r2SCAN run on Hf5ZrFe6 [Cmmm] finished: mean atoms-in-molecules (AIM) charge on Hf = 1.27 e, mean atoms-in-molecules (AIM) charge on Zr = 1.30 e, mean atoms-in-molecules (AIM) charge on Fe = -1.27 e